DFT results

RbCoSe2 (C2/c, #15) was studied in PBEsol, where its net magnetization equals 0.0 μB per atom.

Within PBEsol+D3, Sn3As4 (P-43m, #215) (at a pressure of 3 GPa) is found to have a V/N of 25 A^3/atom.

Within SCAN+rVV10, SrVMnP2 (I-4m2, #119) (remark: doubtful) is found to have an average DOS within approximately ±0.2 eV of the Fermi level of 0.394 states/eV per atom, a spin polarisation of the electronic states near the Fermi level of -44.84 % and a highest spin moment of any atom of 3.182 Bohr magnetons.

C4H8N2O2Se (P-1, #2) was studied in HSE06+D3, where its calculated minimum vertical band gap equals 3.512 eV and its directionally averaged hole effective mass (harmonic mean) equals 3.868 m_0.